DFT results

When Sb<sub>4</sub>S<sub>3</sub>Te<sub>3</sub> (Cm, #8) is calculated with PBE+D3(BJ), the harmonic mean of the directional hole effective masses is 0.254 m₀.
We ran GGA-PBE on Ge<sub>4</sub>S<sub>2</sub>SeTe (Pm, #6) and found that its harmonic mean of the directional hole effective masses is 0.361 m₀.
We ran PBEsol+D3(BJ) on MgCdCl4 (C2/m) and found that its harmonic mean of the directional hole effective masses is 1.439 m₀.
We ran GGA-PBE on a two-dimensional (2D) nanosheet of WSeTe (P6<sub>3</sub>mc, #186) (3 monolayers) (remark: doubtful: the gap is so narrow that the bands may be inverted) and found that its harmonic mean of the directional hole effective masses is 0.554 m₀.
We ran r2SCAN+rVV10 on a two-dimensional (2D) nanosheet of Tl<sub>2</sub>O (R-3m, #166) (thickness 1 layer) (remark: doubtful) and found that its harmonic mean of the directional hole effective masses is 0.281 m₀.
We ran PBE+rVV10L on WSSe (R3m) and found that its harmonic mean of the directional hole effective masses is 0.704 m₀.
We ran r2SCAN+rVV10 on hexagonal MoTe<sub>2</sub> and found that its harmonic mean of the directional hole effective masses is 1.350 m₀.
When a two-dimensional (2D) nanosheet of W<sub>2</sub>SSe<sub>3</sub> (P2/m, #10) (2 monolayers) is calculated with GLLB-SC (remark: doubtful), the harmonic mean of the directional hole effective masses is 0.443 m₀.
When Li<sub>2</sub>HCl (R-3m, #166) is calculated with r²SCAN (remark: doubtful), the harmonic mean of the directional hole effective masses is 0.863 m₀.
When Sn<sub>2</sub>S<sub>3</sub>Se (R-3m, #166) is calculated with GGA-PBEsol, the harmonic mean of the directional hole effective masses is 0.662 m₀, the G<sub>Hill</sub> is 25.54 GPa, the Young's modulus (Voigt–Reuss–Hill average) is 63.06 GPa, the elastic stiffness constant C<sub>11</sub> is 74.67 GPa, the elastic stiffness constant C<sub>12</sub> is 21.52 GPa and the elastic stiffness constant C<sub>13</sub> is 19.51 GPa.
When WMoSeTe<sub>3</sub> (Imm2, #44) is calculated with optB88-vdW, the harmonic mean of the directional hole effective masses is 0.606 m₀.
We ran GGA-PBEsol on Sc3In2AlN6 (C2/m) (remark: doubtful) and found that its harmonic mean of the directional hole effective masses is 0.696 m₀.
When Cs<sub>2</sub>HgCl<sub>4</sub> (P2<sub>1</sub>, #4) is calculated with r²SCAN (remark: doubtful), the harmonic mean of the directional hole effective masses is 1.455 m₀.
When Cs2SiCl3F3 (Fmm2) is calculated with AM05, the harmonic mean of the directional hole effective masses is 1.510 m₀.
When a sheet of Sb2S3 (R-3m) (3 layers) is calculated with r2SCAN+D3(BJ), the harmonic mean of the directional hole effective masses is 2.973 m₀.
When Li<sub>4</sub>Ag<sub>4</sub>SO<sub>3</sub> (Imm2, #44) is calculated with GGA-PBEsol, the harmonic mean of the directional hole effective masses is 1.543 m₀.
We ran r²SCAN on MoWMgCaO8 (I-4, #82) (remark: doubtful) and found that its harmonic mean of the directional hole effective masses is 2.027 m₀.
When Li<sub>4</sub>GeS<sub>2</sub>O<sub>2</sub> (Cmcm, #63) is calculated with GGA-PBE (remark: doubtful), the harmonic mean of the directional hole effective masses is 1.108 m₀.
We ran DFT-LDA on BiSbP2O8 (Pm) and found that its harmonic mean of the directional hole effective masses is 0.826 m₀.
We ran DFT-LDA on a sheet of rhombohedral SbI3 (R-3) (2 layers) and found that its harmonic mean of the directional hole effective masses is 1.742 m₀.
When Na<sub>4</sub>Ta<sub>3</sub>NbO<sub>12</sub> (Im-3m, #229) is calculated with DFT-LDA (remark: doubtful), the harmonic mean of the directional hole effective masses is 1.579 m₀.
When SnSiO4 (P2) is calculated with r²SCAN (remark: doubtful), the harmonic mean of the directional hole effective masses is 2.920 m₀.
We ran PBE+D3(BJ) on a two-dimensional (2D) nanosheet of Sn<sub>4</sub>Se<sub>5</sub>S<sub>3</sub> (Cm, #8) (2 monolayers) and found that its harmonic mean of the directional hole effective masses is 0.407 m₀.
When BiSbSTe2 (C2/m) is calculated with GGA-PBE, the harmonic mean of the directional hole effective masses is 0.423 m₀.